Calculated properties

Ca3ZrPd4 in P4/mmm | r2SCAN | avg. Bader charge (Ca): 1.33 e | avg. Bader charge (Zr): 1.65 e | avg. Bader charge (Pd): -1.41 e